Y2ScAlN4 [R-3m]
functional: PET-OMAD-S (machine-learned potential)
C44: 112.9 GPa
Poisson's ratio (Hill): 0.256
longitudinal acoustic velocity (polycrystalline average): 7.851 km/s
polycrystalline transverse sound velocity: 4.494 km/s
θD from elastic constants: 649.9 K

carborundum [P3m1, trigonal], -2% [1-100] uniaxial strain
functional: PBEsol
lowest zone-centre optic mode frequency (negative when imaginary): 172.2 cm^-1
directionally averaged lattice thermal conductivity κL at 300 K: 318.1 W m-1 K-1
in-plane (⊥ c) lattice thermal conductivity at 300 K: 368.2 W m-1 K-1
lattice thermal conductivity in the c direction at 300 K: 218.0 W m-1 K-1
average lattice thermal conductivity of the isotopically pure crystal at 300 K: 358.7 W m-1 K-1
lab value: unstrained SiC (4H, P63mc): thermal conductivity = 345 W/(m K) (single crystal, along c, 300 K, semi-insulating); unstrained SiC (6H, P63mc): thermal conductivity = 490 W/(m K) (single crystal, in the basal plane, 300 K, high purity); unstrained SiC (α, P63mc): thermal conductivity = 490 W/(m K) (300 K)

Ta-W-Co compound TaWCo6 [P-6m2, hexagonal]
functional: EAM (force field)
remark: without LO-TO splitting
highest-frequency Γ mode without LO–TO splitting: 299 cm^-1

rock-salt ZrC [Fm-3m]
functional: BLYP
theoretical band gap: 0.00 eV

zinc-blende AlAs [F-43m]
functional: PBEsol
electron effective mass: 0.31 m_0
lab value: electron mass = 0.71 m_e (zinc blende, density-of-states)

Al1 Ga2 P2 Sb1 [I-4m2, tetragonal]
functional: r2SCAN
direction-averaged hole mass mh (harmonic mean): 0.204 m_0

hcp Re [P63/mmc], +3% biaxial strain in the (10-10) plane
functional: PBEsol
lattice parameter c: 4.576 angstrom
mass density: 20.48 g/cc
mean NN distance: 2.726 angstrom
smallest first-neighbour distance of rhenium: 2.726 angstrom
first-shell Re bond distance (max.): 2.833 angstrom
strain perpendicular to the (10-10) plane: -2.218 %
lab value: unstrained Re (P63/mmc): density = 21.02 g/cm³ (given as specific gravity); unstrained Re (hcp (A3), P63/mmc): a = 2.76, c = 4.45 Å (298 K)

red copper oxide [Pn-3m, cubic], +1.5% strain along [001], no Poisson relaxation
functional: GW (G0W0 from PBEsol)
theoretical band gap: 1.31 eV
lab value: unstrained Cu2O (cuprite, Pn-3m): band gap = 2.2 eV